Simulation summary

AgHgBeInTe4 in I-4 by evGW0 from r2SCAN => evGW0 direct band gap 1.17 eV
MgCdZnP2 in P3m1 by HSE06 => calculated energy band gap 1.35 eV